Task: estimate the WC result for a (010) slab of cesium thallium arsenide Cs2TlAs [P21/m] (5.0 Å slab) (remark: doubtful: it includes the strain energy of another functional's geometry).
Answer: surface energy 0.20 J/m²

Q: What does HISS give for a (110) slab of cesium indium bromide CsInBr3 [Fm-3m] (16.1 Å slab) (remark: doubtful: it includes the strain energy of another functional's geometry)?
A: The surface energy is 0.09 J/m².

Task: estimate the DFT-r2SCAN result for the (10-10) surface of Cs2PtF6 [P-3m1] (10.7 Å film).
Answer: surface energy 0.22 J/m²

Task: estimate the HISS result for a (110) slab of Mg-Sc-Zr compound MgScZr2 [Pmm2] (10.3 Å slab) (remark: doubtful: it includes the strain energy of another functional's geometry).
Answer: surface energy 1.51 J/m²

Task: estimate the DFT-r2SCAN result for a (110) slab of francium astatide (FrAt) [Pm-3m] (9.9 Å slab).
Answer: surface energy 0.13 J/m²

Task: estimate the DFT-r2SCAN result for the (010) surface of KAsF6 [C2/m] (3.8 Å film).
Answer: surface energy 0.09 J/m²

Task: estimate the DFT-PBEsol result for a (10-10) slab of Rh-Zn-Al compound RhZn2Al6 [P-62m] (12.3 Å slab).
Answer: surface energy 1.06 J/m²

Q: What does r2SCAN+SOC give for a (101) slab of Sc-Pd-Zn compound ScPd5Zn4 [P4/mmm] (9.3 Å slab) (remark: doubtful: it includes the strain energy of another functional's geometry)?
A: The surface energy is 1.58 J/m².